## Ba2 Bi1 N1 Sr1 in P4/mmm, No. 123
DFT-r2SCAN results
unit-cell parameter a: 5.528 Å
unit-cell edge length c: 5.292 Å
calculated density: 6.010 g/cc
mean NN distance: 2.929 Å
mean bond length at the Sr site for 2-fold coordination: 2.646 Å

## C4 Ge3 Si1 in Pm, No. 6, neutral C vacancy (VC) (site 1 of 4), 32-atom cell
DFT-r2SCAN results
mean radial displacement of the defect's first coordination shell (positive outward): 0.492 Å
maximum host-atom displacement: 0.783 Å

## Al1 Hf1 Rh4 Zn2 in P4/mmm, No. 123, Ag atom occupying a Rh lattice site (AgRh), 1 in 16
DFT-HSE06 results
DOS within ~0.4 eV of E_F: 0.145 states/eV per atom

## Ag1 Ba1 Cr1 Te3 in P2₁/m, No. 11, Rb atom occupying a Ba lattice site (RbBa), 1 in 4
DFT-r2SCAN results
unit-cell parameter a: 8.538 Å
unit-cell edge length b: 4.304 Å
unit-cell edge length c: 10.19 Å
average distance from the impurity site to the 15 nearest atoms: 3.899 Å
ΔV_atom/V_atom: 0.821 %

## In1 Li1 Ni1 Zr1 in F-43m, No. 216, neutral Ni vacancy (VNi), 32-atom cell
GW (G0W0@PBEsol) results
theoretical largest energy gap near the Fermi level: 0.610 eV
theoretical HOMO-LUMO energy gap ΔE_HL: 0.610 eV

## Ag2 Cr1 O2 in P-3m1, No. 164, neutral O vacancy (VO), 35-atom cell, from the pure elements
DFT-PBEsol results
defect formation enthalpy ΔH_f: 4.3 eV

## Ba4 Ge1 Si1 in R-3m, No. 166, (11-20) facet, 13.9 Å film
PET-MAD-S 1.6 (machine-learned potential) results
surface energy per unit area: 0.6 J/m²

## KICl2 in C2/c, (001) surface, 4.3 Å film
sX-LDA results
remark: doubtful: it includes the strain energy of another functional's geometry
surface energy per unit area: 0.1 J/m²

## Ga2 S1 Si1 in I-42d, No. 122, (110) facet, 11.7 Å film
DFT-r2SCAN results
theoretical minimum direct energy gap: 1.357 eV

## Ru6 Ta1 W1 in P4/mmm, No. 123, neutral W on the Ru site (WRu) (next to 8 Ru, 2 Ta and 2 W), 32-atom cell
DFT-r2SCAN results
DOS within ~0.4 eV of E_F: 0.965 states/eV per atom

## La2 O2 Pd1 in I4/mmm, No. 139, (100) facet, 5.9 Å film
AM05 results
workfunction: 1.6 eV

## As2 Rh1 in P2₁/c, No. 14, (001) facet, 8.4 Å film
DFT-HSE06 results
workfunction: 5.0 eV